DFT results

[MACE-MPA-0 (machine-learned potential)] SrAl₂TiO₆ (#123): lowest zone-centre optic mode frequency (negative when imaginary) = -314.6 cm^-1
[PET-MAD-S 1.6 (machine-learned potential)] Pb₂InN (#63): lowest zone-centre optic mode frequency (negative when imaginary) = -163.4 cm^-1
[r²SCAN] IrPt (#123): lowest zone-centre optic mode frequency (negative when imaginary) = 138.8 cm^-1
[SevenNet-0 (machine-learned potential)] ScCu₂InO₄ (#10): lowest zone-centre optic mode frequency (negative when imaginary) = 35.06 cm^-1
[SevenNet-0 (machine-learned potential)] Hf3Ge3N8 (R3): lowest zone-centre optic mode frequency (negative when imaginary) = 75.89 cm^-1
[PBEsol] IrCo3GeSi3 (R3), at 4.5 GPa: lowest zone-centre optic mode frequency (negative when imaginary) = 148.2 cm^-1
[PET-OMAD-S (machine-learned potential)] WMo₅N₆ (#164): lowest zone-centre optic mode frequency (negative when imaginary) = 86.79 cm^-1
[PBE+D3(BJ)] ZrTiN₂Cl₂ (#25): lowest zone-centre optic mode frequency (negative when imaginary) = 78.15 cm^-1
[PET-OMAD-S (machine-learned potential)] In₅P₃As₂ (#160): lowest zone-centre optic mode frequency (negative when imaginary) = 32.89 cm^-1
[MACE-MPA-0 (machine-learned potential)] RuNiAl2 (Fm-3m): lowest zone-centre optic mode frequency (negative when imaginary) = 212.6 cm^-1
[EAM (force field)] Fe₂CoPt₃Ni₂ (#25): lowest zone-centre optic mode frequency (negative when imaginary) = 83.24 cm^-1
[PBE+D3(BJ)] cubic GaAs, +1.5% biaxial strain in the (001) plane: lowest zone-centre optic mode frequency (negative when imaginary) = 268.1 cm^-1